DFT results

Compound  System  Theory  Remark  log10 r (r in s⁻¹ per free site), from the gas phase at 1 Torr and 400 °C  log10 r (r in s⁻¹ per free site), from the gas phase at 1 Torr and 600 °C  log10 r (r in s⁻¹ per free site), from the gas phase at 1 Torr and 800 °C  log10 r (r in s⁻¹ per free site), from the gas phase at 1 Torr and 1000 °C  log10 of the rate constant in s⁻¹ from the adsorbed state at 400 °C
strained Si(001)-2x1:H (−3.0% in-plane, negative for compression)  reaction PH3(g) + H* → PH2* + H2(g) (exchange with a surface group; the two bonds swap partners) at a surface Si atom, cell cross-section 2.22 nm² parallel to the surface  transition-state theory on HSE06-D3(BJ)//r2SCAN+rVV10  not checked against measurements  -11.0  -7.8  -5.7  -4.2  -3.4